Calculated properties

Formula, Functional, Closest Ag separation at the energetically most favourable adsorption site [Å], "Vertical adatom height in the most favourable adsorption site, referenced to the clean surface's outermost atom [Å]", Bader charge at the lowest-energy site [e], Absolute Hirshfeld spin moment of the adatom at its most stable site [Bohr magnetons]
Fe/Ag(100) (single adatom), r2SCAN+rVV10, 2.60, 1.55, 0.37, 3.41